First-principles data

Calculations on interstitial Mg in zinc-blende AlAs (F-43m) with DD-RSH-CAM (remark: the guest may have taken a host atom's site) yield a distance from the Mg atom to its nearest neighbour, As (charge 0) of 2.42 Å.

With DD-RSH-CAM, we obtain for Mg at an interstitial site (Mg$_{\mathrm{i}}$) in CuAu-I Ga$_{0.5}$Al$_{0.5}$As (ordered phase of the alloy) (remark: the guest may have taken a host atom's site) a distance from the Mg atom to its nearest neighbour, As (charge 0) of 2.45 Å.

Calculations on a Mg-on-B substitution (Mg$_{\mathrm{B}}$) in cubic boron arsenide (F$\bar{4}$3m) with DD-RSH-CAM (remark: this charge state isn't settled) yield a distance from the Mg atom to its nearest neighbour, As (charge +1) of 2.33 Å and a displacement of the Mg atom from the lattice site (charge +1) of 0.10 Å.